Calculated properties

Calculations on C13H11ClN2OPt (P-1, triclinic) with r²SCAN+rVV10 yield an E_f of -0.10 eV/atom. Calculations on TbOs2Si2 (I4/mmm) with r2SCAN yield a reflectance at 450 nm of 37 %, a reflectance at 550 nm of 37 %, a reflectance at 633 nm of 41 % and a reflectance at 650 nm of 44 %. Calculations on GaPt2Se3 (P-3m1, trigonal) with r²SCAN+rVV10 yield an E_f of -0.46 eV/atom. With r2SCAN, we obtain for Al16Ir7Mg6 (Fm-3m, cubic) a bare Drude plasma energy of 2.95 eV, a lowest plasmon frequency of 18.56 eV, a negative of the ratio of the real to the imaginary part of the permittivity at 633 nm of 0.19, a fraction of incident sunlight absorbed by an opaque specimen of 41 %, a VLT (10 nm film) of 31 % and an average interband ε₂ between 800 and 2500 nm of 46.